First-principles data

formula, system, functional, remark, result
gaseous SiH2MeCl, name: chloro(methyl)silane, CCSD(T)//ωB97X-D3(BJ), the ion is at best metastable, adiabatic electron affinity (AEA) -0.61 eV
gaseous S(O)H, name: hydridooxosulfur, r2SCAN-D4//ωB97X-D3(BJ), this method's mean absolute error is over its lab check's limit, adiabatic electron affinity (AEA) 1.09 eV
gaseous Ru(MeCp)(dmpd), "name: (2,4-dimethylpentadienyl)(methylcyclopentadienyl)ruthenium", ωB97M-V//ωB97X-D3(BJ), not checked against measurements; the ion is at best metastable, adiabatic electron affinity EA_ad (anion undergoes rearrangement) -0.56 eV; VDE of the anion after isomerisation 1.07 eV
gaseous Ta(vinyl)Cl3, name: trichloro(vinyl)tantalum, ωB97M-V//ωB97X-D3(BJ), not checked against measurements, adiabatic electron affinity EA_ad (anion undergoes rearrangement) 2.20 eV
gaseous MoO2Cl(NHMe2), name: chloro(dimethylamine)dioxomolybdenum, ωB97M-V//ωB97X-D3(BJ), not checked against measurements, adiabatic electron affinity (AEA) 1.34 eV
gaseous PGMEA, name: 1-methoxy-2-propyl acetate, B2GP-PLYP-D3(BJ)//ωB97X-D3(BJ), not checked against measurements; the ion is at best metastable, adiabatic electron affinity (anion is a weakly bound complex of fragments) -0.13 eV
gaseous TiEtCl, name: chloro(ethyl)titanium, ωB97M-V//ωB97X-D3(BJ), not checked against measurements; a ground state's spin is unsure, adiabatic electron affinity EA_ad (anion undergoes rearrangement) 0.67 eV; VDE of the anion after isomerisation 0.87 eV
gaseous NO3, name: the neutral radical of the nitrato ligand, B2GP-PLYP-D3(BJ)//ωB97X-D3(BJ), -, adiabatic electron affinity (AEA) 3.99 eV
gaseous WI, name: tungsten monoiodide, B2GP-PLYP-D3(BJ)//ωB97X-D3(BJ), "not checked against measurements; includes a large, rough spin-orbit shift; a ground state's spin is unsure", adiabatic electron affinity (AEA) 1.63 eV
gaseous CH3CHF, name: 1-fluoroethyl radical, r2SCAN-D4//ωB97X-D3(BJ), this method's mean absolute error is over its lab check's limit, adiabatic electron affinity (AEA) -0.14 eV
gaseous AlMe2(SMe2), name: (dimethyl sulfide)dimethylaluminium, ωB97M-V//ωB97X-D3(BJ), not checked against measurements; a ground state's spin is unsure, adiabatic electron affinity (AEA) 0.50 eV
gaseous ZrF3(NCMe), name: (acetonitrile)trifluorozirconium, ωB97M-V//ωB97X-D3(BJ), not checked against measurements, adiabatic electron affinity EA_ad (anion undergoes rearrangement) 2.53 eV
gaseous SiHF2I, name: difluoroiodosilane, PBE0-D3(BJ)//ωB97X-D3(BJ), not checked against measurements, adiabatic electron affinity (AEA) 0.59 eV; anion VDE 2.52 eV
gaseous ZnMe2(SMe2), name: (dimethyl sulfide)dimethylzinc, PBE0-D3(BJ)//ωB97X-D3(BJ), not checked against measurements; the ion is at best metastable; a dipole-bound anion wouldn't show in this basis, adiabatic electron affinity (anion is a weakly bound complex of fragments) -0.03 eV
gaseous SiBr(OMe)3, name: bromotrimethoxysilane, r2SCAN-D4//ωB97X-D3(BJ), not checked against measurements; the ion is at best metastable, adiabatic electron affinity (AEA) -0.27 eV; anion VDE 1.96 eV
gaseous GaF2(NHMe2), name: (dimethylamine)difluorogallium, ωB97M-V//ωB97X-D3(BJ), not checked against measurements, adiabatic electron affinity (anion is a weakly bound complex of fragments) 2.15 eV
gaseous CH2=C=O, name: ketene, B2GP-PLYP-D3(BJ)//ωB97X-D3(BJ), the ion is at best metastable, adiabatic electron affinity (AEA) -0.34 eV
gaseous WOCl4(AsH3), name: (arsine)tetrachlorooxotungsten, ωB97M-V//ωB97X-D3(BJ), not checked against measurements; far from the other functionals, adiabatic electron affinity (AEA) 3.70 eV
gaseous Zr(NEtMe)3, name: tris(ethylmethylamido)zirconium, ωB97M-V//ωB97X-D3(BJ), not checked against measurements; more diffuse functions might bind the anion more, adiabatic electron affinity (AEA) 0.10 eV; anion VDE 0.12 eV
gaseous Fe(OH)(Me-amd), "name: (N,N'-dimethylacetamidinato)(hydroxo)iron", B2GP-PLYP-D3(BJ)//ωB97X-D3(BJ), not checked against measurements; spin-contaminated, adiabatic electron affinity EA_ad (anion undergoes rearrangement) -0.08 eV; VDE of the anion after isomerisation 0.67 eV
gaseous GaMe2(NEtMe), name: (ethylmethylamido)dimethylgallium, PBE0-D3(BJ)//ωB97X-D3(BJ), not checked against measurements; the ion is at best metastable, adiabatic electron affinity (AEA) -0.16 eV; anion VDE 0.63 eV
"gaseous 1,3-C4F6", "name: hexafluoro-1,3-butadiene", B2GP-PLYP-D3(BJ)//ωB97X-D3(BJ), spin-contaminated, adiabatic electron affinity (AEA) 0.26 eV
gaseous (CH3)2NCH2C(CH3)2, -, ωB97M-V//ωB97X-D3(BJ), not checked against measurements, adiabatic electron affinity (AEA) 0.11 eV
gaseous SnH3(NHMe), name: trihydrido(methylamido)tin, r2SCAN-D4//ωB97X-D3(BJ), not checked against measurements; the ion is at best metastable, adiabatic electron affinity (AEA) -0.07 eV; anion VDE 1.10 eV
gaseous Co(MeCp)(CO)2, name: dicarbonyl(methylcyclopentadienyl)cobalt, B2GP-PLYP-D3(BJ)//ωB97X-D3(BJ), not checked against measurements; the double hybrid and the other functionals disagree, adiabatic electron affinity (AEA) -1.43 eV; anion VDE 0.14 eV
gaseous V(NH2)2, name: diamidovanadium, ωB97M-V//ωB97X-D3(BJ), not checked against measurements; a ground state's spin is unsure; the ion may have a lower form, adiabatic electron affinity (AEA) 0.23 eV; anion VDE 0.54 eV
gaseous FeO2, name: iron dioxide, ωB97M-V//ωB97X-D3(BJ), "not checked against measurements; may be wrong, to judge by measurements; a ground state's spin is unsure", adiabatic electron affinity (AEA) 2.80 eV
gaseous MgCpH, name: (cyclopentadienyl)hydridomagnesium, r2SCAN-D4//ωB97X-D3(BJ), not checked against measurements; more diffuse functions might bind the anion more; the ion is at best metastable, adiabatic electron affinity (AEA) -0.06 eV; anion VDE 0.35 eV
gaseous OEt, name: ethoxyl radical, r2SCAN-D4//ωB97X-D3(BJ), this method's mean absolute error is over its lab check's limit; a structure keeps a stray imaginary mode, adiabatic electron affinity (AEA) 1.50 eV
gaseous Ta(CH2Ph)Cl3, name: (benzyl)trichlorotantalum, ωB97M-V//ωB97X-D3(BJ), not checked against measurements, adiabatic electron affinity (AEA) 1.86 eV
gaseous Ir(EtCp)(C2H4)2, name: (ethylcyclopentadienyl)bis(ethylene)iridium, r2SCAN-D4//ωB97X-D3(BJ), not checked against measurements; the ion is at best metastable, adiabatic electron affinity (AEA) -0.37 eV; anion VDE 0.43 eV
gaseous CoF2(NH2), name: amidodifluorocobalt, ωB97M-V//ωB97X-D3(BJ), not checked against measurements; a structure keeps a stray imaginary mode, adiabatic electron affinity (AEA) 2.94 eV